carbon substituting for oxygen together with added hydrogen near the amorphous Al2O3/amorphous InGaZn4O7 interface, at a depth of 1.9 Å in amorphous InGaZn4O7 from interface 1 by TASK (remark: one site in one model; the glass itself may hold the carrier; the passivant doesn't stay bonded at the defect; includes a wider rearrangement of the stack; the same calculation in HSE06 missed its lab check) → 0/-1 CTL referenced to the VBM of amorphous InGaZn4O7 1.45 eV
germanium interstitial in amorphous Ti37Al27C36, relaxed from the largest voids, site-averaged by DFT (r2SCAN) (remark: this method missed its lab check; a learned potential made the glass; other atoms move most in some hops; an estimate, as the glass settled further at some sites; single hops understate the barrier to diffusion) → E_sol(TS) of the lowest-barrier hop, ref. bulk Ge 1.55 eV
a free-standing (0001) film of 6 cation layers cut from wurtzite (P63mc) GaN, 2×2 cell, with 4 × (OH⁻ added on the positive face and H⁺ added on the negative face) per 35 Å² cell by r²SCAN+rVV10 (remark: not checked against measurements; the relaxation didn't fully converge) → mean O–cation bond length, O with CN = 4 (cations), inside the film 2.10 Å, mean net atomic charge (Bader) of O with 4 nearest-neighbour cations, film interior -1.31 e
HF-mediated In–P bond scission in the InP model cluster In(OH)2(H2O)-PH2 in water, 1 more explicit water molecule(s), etchant 1 M, mechanism in which the metal first takes up the new group by r²SCAN-D4/SMD//B3LYP-D4 (remark: this method missed its lab check; includes the metal's uptake of water; the metal may hold too few waters) → relative Gibbs energy of the post-reaction complex (25 °C, separated reactants as zero) 6.4 kJ/mol
reaction TiCpCl3(g) + 7/2 SiH3N(CH3)2(g) → TiSi2(s) + 7/2 CH3NCH2(g) + 3/2 SiCl2(g) + 5/2 C2H2(g) + 7 H2(g) by rev-vdW-DF2 (remark: this method missed its lab check, putting depositions too far uphill) → ΔE_rxn (electronic) 12.94 eV, Gibbs reaction energy at 200 °C, all gases at 1 bar each 5.35 eV, Gibbs reaction energy at 300 °C, all gases at 1 bar each 4.01 eV, Gibbs reaction energy at 400 °C, all gases at 1 bar each 2.65 eV
amorphous Ga2O3, O atom (bonded to 3 Ga; 3.62 Å from the defect) at interstitial H (charge -1; as a hydroxyl; nearest metals Ga at 2.3 Å, Ga at 2.5 Å, Ga at 2.7 Å, Ga at 2.8 Å and Ga at 3.0 Å) by DFT (r2SCAN) (remark: such values missed their lab check; a learned potential made the glass; metals trap two of the electrons; includes a lasting rearrangement of the glass) → ¹⁷O quadrupolar coupling constant C_Q 5.82 MHz, asymmetry parameter of the nuclear quadrupole interaction 0.61
amorphous Si3N4 with 4.3 NH2 and 4.3 NH per nm², etch step (*N)SiF3 + HF(g) + HF(g) → *NH + HF(g) + SiF4(g) (HF breaking the last Si-N back bond, with a second HF as the proton's relay; once the site has reacted with 2 HF), at the Si that starts bonded to F at 1.57, F at 1.58, F at 1.59 and N at 1.68 Å, whose 1.68 Å bond breaks, 1.16 nm² cell by rev-vdW-DF2//r²SCAN+rVV10 (remark: r2SCAN+rVV10 missed its lab check on barriers; a barrierless path may exist; a higher saddle may lie on the way; its edge-sharing tetrahedra may be unusually reactive; one patch of a glass that a learned potential made; one site of one small amorphous model; the by-product is still bonded; the reference surface relaxed to a lower form; the saddle covers only a later part of the step; the saddle covers only part of the step; the surface is metastable, as it has a lower form) → reverse barrier from the adsorbed products 0.52 eV
zincblende Ge0.5Si0.5, Cd replacing Si (Cd_Si), ordered model, q = -2, n_def = 1×10²⁰ cm⁻³, T = 300 K, BTE-RTA without phonon-carrier scattering by HSE06 (partly with r²SCAN force constants) + T-matrix and Boltzmann transport (remark: the same calculation in r2SCAN missed its lab check on dopants that give free carriers; the real, disordered material conducts heat much less well) → phonon frequency at 50% cumulative lattice thermal conductivity 1.3 THz, phonon mean free path ℓ at which the normalised accumulated κ is 50% 530 nm